An I atom (in I2Si; bonded to Si, and to Ta of the surface; one of 2 alike) of reacted SiI4 (split into I2Si (on Ta) and 2 × I (on Ta)) on TaN(100) (cubic, clean, distorted) (adsorbed at an areal density of 0.65/nm²) was studied in RPBE ΔSCF on r²SCAN+rVV10 geometries (remark: not checked against measurements; the thin slab distorts; the surface is metastable, as it has a lower form; the slab is probably too thin, so it may be 0.4 eV off; other products may be lower), where its BE(I 3d5/2) + Φ(adsorbate-free surface) − BE(I 3d5/2, I bonded to Si in SiI₄ gas) equals -3.49 eV.
Within r²SCAN ΔSCF on r²SCAN+rVV10 geometries, an I atom (bonded to Co and Si of the surface) of reacted HfI4 (split into HfI3 (on Co and Si) and I (on Co and Si)) on uncovered (111) face of CoSi₂ with a terminal silicon–cobalt–silicon trilayer (adsorbed at an areal density of 0.91/nm²) (remark: not checked against measurements; other products may be lower) is found to have a BE(I 3d5/2) + Φ(adsorbate-free surface) − BE(I 3d5/2, I bonded to Hf in HfI₄ gas) of -1.74 eV, an I 3d5/2 BE shift, initial-state part (adsorbate-free surface WF added, reference: I bonded to Hf in gas-phase HfI₄) of 0.80 eV and an I 3d5/2 BE shift due to final-state effects, referenced to I bound to Hf in HfI₄ vapor (WF of the adsorbate-free surface added to the BE) of -2.54 eV.
Within r²SCAN ΔSCF on r²SCAN+rVV10 geometries, an I atom (bonded to Si, and to Mg of the surface; one of 2 alike) of intact adsorbed SiH2I2 on bare MgO(100) surface (adsorbed at an areal density of 0.71/nm²) (remark: not checked against measurements) is found to have an I 3d5/2 core-level shift (CLS) from the line of I bound to Si in gas-phase SiH₂I₂ of -2.76 eV, an initial-state term of ΔE_B(I 3d5/2) relative to I attached to Si in SiH₂I₂ gas of -1.65 eV and a final-state contribution to the I 3d5/2 core-level shift relative to I bonded to Si in gas-phase SiH₂I₂ of -1.11 eV.
Within PBEsol ΔSCF on r²SCAN+rVV10 geometries, an I atom (bonded to Si, and to 2 Co of the surface; one of 2 alike) of intact adsorbed SiH2I2 on clean Co(0001) surface (adsorbed at an areal density of 1.19/nm²) (remark: not checked against measurements; at best metastable, as a reacted form is lower) is found to have a BE(I 3d5/2) + Φ(adsorbate-free surface) − BE(I 3d5/2, I bonded to Si in SiH₂I₂ gas) of -0.94 eV.